DFT results

HISS run on Ge dangling bond bonded to two Si atoms and one Ge atom near the interface between SiO₂ and fully relaxed Si₀.₇₅Ge₀.₂₅(001), 1.4 Å into the Si0.75Ge0.25 from interface 1, total charge 0, reaction: Ge• + H2O → Ge-OH + H (remark: one path at one site in one model; the bonds that change differ from those named; the released atom ends up bonded, not free; the products have a lower arrangement; not checked against measurements) finished: energy of the final state with respect to the neutral dangling bond plus free H₂O = 1.03 eV
r²SCAN+rVV10 run on silicon dangling bond back-bonded to three carbon atoms near the interface of SiO₂ with the (11̄00) face of 4H-SiC, 0.2 Å into the 4H-SiC from interface 1, total charge 0, reaction: Si• + H2O → Si-OH + H (remark: one path at one site in one model; the products have a lower arrangement; not checked against measurements) finished: energy of the final state with respect to the neutral dangling bond plus free H₂O = -0.18 eV
LC-ωPBE run on a Si dangling bond (backed by three O) near the interface of SiO2 on Si(110), 4.3 Å into the amorphous SiO2 from interface 2, total charge 0, reaction: Si• + H2O → Si-OH + H (remark: one path at one site in one model; an end point may not be fully relaxed; not checked against measurements) finished: energy of the final state with respect to the neutral dangling bond plus free H₂O = -0.42 eV